Calculated properties

LiCeF4 (space group I41/a)
functional: r2SCAN+U
ΔEf: -4.0 eV atom⁻¹

Rb₂VI₄Br₂ (space group C2/m)
functional: r2SCAN+U+rVV10
ΔEf: -1.1 eV atom⁻¹

Mg₅Ga₂As₆ (space group Pbam)
functional: r²SCAN
ΔEf: -0.5 eV atom⁻¹

CaRuO₃ (space group R3̄)
functional: r²SCAN
ΔEf: -2.0 eV atom⁻¹

Te₂BrCl (space group C2/m)
functional: r2SCAN+rVV10
ΔEf: -0.4 eV atom⁻¹

WC-type CrC
functional: r²SCAN
ΔEf: 0.1 eV atom⁻¹

Sc₃Ga₂Al (space group Cmmm)
functional: r²SCAN
ΔEf: -0.6 eV atom⁻¹

KLiMgS₂ (space group I4̄m2)
functional: r²SCAN
ΔEf: -1.6 eV atom⁻¹

Cu₇As (space group Fm3̄m)
functional: r²SCAN
ΔEf: 0.1 eV atom⁻¹

U₃Pt₄Ga₂ (space group C2/m)
functional: r²SCAN
ΔEf: -0.9 eV atom⁻¹

SrBiFeO₄ (space group P2₁/m)
functional: r2SCAN+U
ΔEf: -1.9 eV atom⁻¹

La2AgIrO6 (space group R-3)
functional: r²SCAN
ΔEf: -2.2 eV atom⁻¹

Mg₃PtBi (space group P2₁/m)
functional: r²SCAN
ΔEf: -0.5 eV atom⁻¹

Zr7Ir2Te2 (space group Imm2)
functional: r²SCAN
ΔEf: -0.8 eV atom⁻¹

Rb₂Cu₂MnTe₄ (space group C2/m)
functional: r2SCAN+rVV10
ΔEf: -0.6 eV atom⁻¹

YPd₆Zn₆ (space group Immm)
functional: r²SCAN
ΔEf: -0.6 eV atom⁻¹

Eu₂AtBr₃ (space group P6₃mc)
functional: r2SCAN+rVV10
ΔEf: -2.1 eV atom⁻¹

NpCl₄F (space group I4/m)
functional: r2SCAN+rVV10
ΔEf: -2.2 eV atom⁻¹

SmZnAsO (space group P4/nmm)
functional: r²SCAN
ΔEf: -2.0 eV atom⁻¹

CaMn2(P2O7)2 (space group P1)
functional: r2SCAN+U
ΔEf: -2.5 eV atom⁻¹

ZrPt₈ (space group I4/mmm)
functional: r²SCAN
ΔEf: -0.5 eV atom⁻¹

BaMg₂Sn₂O₇ (space group I4/mmm)
functional: r²SCAN
ΔEf: -2.4 eV atom⁻¹

Zr₂TiPd₄As₄ (space group Pm)
functional: r²SCAN
ΔEf: -0.9 eV atom⁻¹

Ag4ZnIn (space group C2/m)
functional: r²SCAN
ΔEf: 0.0 eV atom⁻¹

RbAcTe₄ (space group P4/nbm)
functional: r2SCAN+rVV10
ΔEf: -1.2 eV atom⁻¹

BaSr₂Au₂ (space group P2₁/m)
functional: r²SCAN
ΔEf: -0.7 eV atom⁻¹

BaCr₂Se₄ (space group Pmmn)
functional: r2SCAN+rVV10
ΔEf: -1.3 eV atom⁻¹

Rb₈Au₃OBr₃ (space group R3̄m)
functional: r2SCAN+rVV10
ΔEf: -1.1 eV atom⁻¹

CoV5(PO4)6 (space group P1)
functional: r2SCAN+U
ΔEf: -2.4 eV atom⁻¹

Rb₃La₂NdO₆ (space group C2/m)
functional: r²SCAN
ΔEf: -2.8 eV atom⁻¹

C₁₄H₂₀N₂O₁₀ (space group P1̄)
functional: r2SCAN+rVV10
ΔEf: -0.5 eV atom⁻¹

AcIrBeN (space group P4/nmm)
functional: r²SCAN
ΔEf: -1.0 eV atom⁻¹